DFT results

Ni2FeO4 (Fd-3m, cubic), +0.5% biaxial strain in the (001) plane by DFT-PBE (remark: doubtful) => density 5.909 g/cm³, mean distance to the nearest neighbour 1.857 Å, shortest distance from O to its first shell of neighbours 1.803 Å, longest distance from O to its first shell of neighbours 2.005 Å, strain normal to the (001) plane -0.896 %
Cu2InGaO4 (C2/m), at 5 GPa by DFT-r2SCAN (remark: without LO-TO splitting) => highest zone-center phonon 724 cm-1